Calculated properties

With r²SCAN+U, we obtain for NaV₂O₅ [Pmn2₁, no. 31] a first-neighbor distance r(V–O) of 1.61 Å and a first-neighbor distance r(Na–O) of 2.44 Å. With r2SCAN, we obtain for Zr₅Sb₃O [P6₃/mcm, no. 193] a first-neighbor distance r(Zr–O) of 2.41 Å, a first-neighbor distance r(Zr–Sb) of 2.91 Å and a Zr–Zr nearest-neighbor distance of 2.91 Å. Calculations on HgIn₃F₃ [P2₁/m, no. 11] with r²SCAN+rVV10 yield a first-neighbor distance r(In–F) of 2.27 Å and a first-neighbor distance r(Hg–In) of 2.93 Å. Calculations on NiPdPt2 [R3m] with r2SCAN yield a first-neighbor distance r(Ni–Pt) of 2.59 Å and a Pd–Pd nearest-neighbor distance of 2.73 Å. With r²SCAN+rVV10, we obtain for Ba2GaBi5 [I4mm] a first-neighbor distance r(Ga–Bi) of 3.06 Å and a first-neighbor distance r(Ba–Bi) of 3.70 Å. With r2SCAN, we obtain for La3Ag2Zn [P4/mmm] a first-neighbor distance r(La–Zn) of 3.23 Å and a first-neighbor distance r(La–Ag) of 3.31 Å. Calculations on MgPd₃Ga [Cmcm, no. 63] with r2SCAN yield a first-neighbor distance r(Pd–Ga) of 2.57 Å and a first-neighbor distance r(Mg–Pd) of 2.60 Å. Calculations on Cs₃Al₂Bi₃ [P2₁/m, no. 11] with r²SCAN+rVV10 yield a first-neighbor distance r(Al–Bi) of 2.75 Å and a first-neighbor distance r(Cs–Bi) of 3.71 Å. Calculations on BiMg₃₀VO₃₂ [P4/mmm, no. 123] with r²SCAN+U yield a first-neighbor distance r(Mg–O) of 1.86 Å, a first-neighbor distance r(V–O) of 2.14 Å and a first-neighbor distance r(Bi–O) of 2.30 Å. With r²SCAN+rVV10, we obtain for Li2CdPuCl8 [P2/m] a first-neighbor distance r(Li–Cl) of 2.43 Å, a first-neighbor distance r(Cd–Cl) of 2.51 Å and a first-neighbor distance r(Pu–Cl) of 2.57 Å. With r2SCAN, we obtain for NbV₄Ru₅ [P4/mmm, no. 123] a first-neighbor distance r(V–Ru) of 2.48 Å and a first-neighbor distance r(Nb–Ru) of 2.90 Å. With r2SCAN, we obtain for V₅Ga₄ [I4/mmm, no. 139] a Ga–Ga nearest-neighbor distance of 2.61 Å and a first-neighbor distance r(V–Ga) of 2.64 Å. With r2SCAN, we obtain for ZrCoGa₂ [Cmcm, no. 63] a first-neighbor distance r(Co–Ga) of 2.42 Å and a first-neighbor distance r(Zr–Co) of 2.67 Å. Calculations on PdGeSeS₂ [C2/m, no. 12] with r²SCAN+rVV10 yield a first-neighbor distance r(Ge–S) of 2.23 Å, a first-neighbor distance r(Pd–S) of 2.34 Å and a first-neighbor distance r(Ge–Se) of 2.38 Å. Calculations on Hf₂MnAl₃ [R3̄m, no. 166] with r2SCAN yield a first-neighbor distance r(Mn–Al) of 2.61 Å and a first-neighbor distance r(Hf–Al) of 3.03 Å. Calculations on K₂YAcSe₄ [P2/m, no. 10] with r²SCAN+rVV10 yield a first-neighbor distance r(Y–Se) of 2.90 Å, a first-neighbor distance r(Ac–Se) of 3.08 Å and a first-neighbor distance r(K–Se) of 3.25 Å. Calculations on AuNbS₂ [P6̄m2, no. 187] with r2SCAN yield a first-neighbor distance r(Au–S) of 2.32 Å and a first-neighbor distance r(Nb–S) of 2.47 Å. Calculations on Y2SbBr2 [P-3m1] with r²SCAN+rVV10 yield a first-neighbor distance r(Y–Br) of 2.97 Å and a first-neighbor distance r(Y–Sb) of 2.99 Å. With r2SCAN, we obtain for K₂Ac₂Hf₃O₁₀ [I4/mmm, no. 139] a first-neighbor distance r(Hf–O) of 1.90 Å, a first-neighbor distance r(Ac–O) of 2.64 Å and a first-neighbor distance r(K–O) of 2.66 Å. Calculations on Ca₃Al₂As₄ [Pnnm, no. 58] with r2SCAN yield a first-neighbor distance r(Al–As) of 2.45 Å and a first-neighbor distance r(Ca–As) of 2.91 Å. Calculations on CmMoO₄Cl [Pc, no. 7] with r2SCAN yield a first-neighbor distance r(Mo–O) of 1.74 Å, a minimum Cm–O interatomic distance of 2.42 Å and a minimum Cm–Cl interatomic distance of 2.91 Å. Calculations on Rb₂CaPu₃O₁₂ [P1̄, no. 2] with r²SCAN+U yield a first-neighbor distance r(Pu–O) of 1.78 Å, a first-neighbor distance r(Ca–O) of 2.30 Å and a first-neighbor distance r(Rb–O) of 2.95 Å. With r2SCAN, we obtain for Na3ScAs2Se6 [C2/m] a first-neighbor distance r(As–Se) of 2.71 Å, a first-neighbor distance r(Sc–Se) of 2.72 Å and a first-neighbor distance r(Na–Se) of 2.97 Å. Calculations on ZrTa3Co2 [Fmm2] with r2SCAN yield a Co–Co nearest-neighbor distance of 2.54 Å, a first-neighbor distance r(Ta–Co) of 2.59 Å and a first-neighbor distance r(Zr–Co) of 2.66 Å. Calculations on Y₂(SO₄)₃ [C2/c, no. 15] with r2SCAN yield a first-neighbor distance r(S–O) of 1.46 Å and a first-neighbor distance r(Y–O) of 2.23 Å. With r2SCAN, we obtain for SrPu(BO₃)₂ [R3̄, no. 148] a first-neighbor distance r(B–O) of 1.38 Å, a first-neighbor distance r(Pu–O) of 2.25 Å and a first-neighbor distance r(Sr–O) of 2.54 Å. With r2SCAN, we obtain for Nb3Fe8Pt [R3m] a Fe–Fe nearest-neighbor distance of 2.40 Å, a first-neighbor distance r(Nb–Fe) of 2.79 Å and a first-neighbor distance r(Fe–Pt) of 2.82 Å. With r2SCAN, we obtain for Mg₅Pd₄Ag [P4/mmm, no. 123] a first-neighbor distance r(Mg–Pd) of 2.73 Å and a first-neighbor distance r(Mg–Ag) of 2.87 Å. With r2SCAN, we obtain for Li₂PtPoO₆ [Pnn2, no. 34] a first-neighbor distance r(Li–O) of 1.94 Å, a first-neighbor distance r(Pt–O) of 1.98 Å and a first-neighbor distance r(Po–O) of 2.07 Å. With r²SCAN+rVV10, we obtain for Li₂Tl₂NpTe₄ [C2/m, no. 12] a first-neighbor distance r(Li–Te) of 2.74 Å, a first-neighbor distance r(Np–Te) of 3.07 Å and a first-neighbor distance r(Tl–Te) of 3.46 Å. Calculations on ScHf₂ZrN₄ [P2/m, no. 10] with r2SCAN yield a first-neighbor distance r(Hf–N) of 2.24 Å, a first-neighbor distance r(Sc–N) of 2.27 Å and a first-neighbor distance r(Zr–N) of 2.29 Å. With r2SCAN, we obtain for ScZr₃Zn₈ [R3m, no. 160] a Zn–Zn nearest-neighbor distance of 2.59 Å, a first-neighbor distance r(Zr–Zn) of 3.03 Å and a first-neighbor distance r(Sc–Zn) of 3.04 Å.